Simulation summary

amorphous InGaZnO4 of low density (5.53 g/cm³), O atom (bonded to 2 Ga and 1 Zn at 1.82 to 1.97 Å), defect-free, quenched sample 1; LAK on r²SCAN geometries (remark: such values missed their lab check; a learned potential made the glass); quadrupole coupling C_Q of ¹⁷O 5.07 MHz